Crystal, Symmetry, System, Functional, ΔEf [eV atom⁻¹], observed
Hf3 Mg1 N4, No. 166, -, r2SCAN, -1.77, -
H1 Zn16, No. 156, no spin, r2SCAN, 0.06, -
Ga1 Rb1 Se2, No. 15, -, r2SCAN+rVV10, -1.10, -
Cl1 Nd1 Rh1, No. 166, -, vdW-DF3-opt2, -1.44, -
TiNi2Cu, Pmmn, -, r2SCAN, -0.33, -
Bi6 In1 O36 Y17, No. 1, -, r2SCANh, -3.05, -
Sr3Ti3O8, C2/m, -, r2SCAN, -3.27, -
C40 TaSi2, No. 181, -, r2SCAN, -0.46, formation enthalpy = -28.466 kcal/mol (298 K)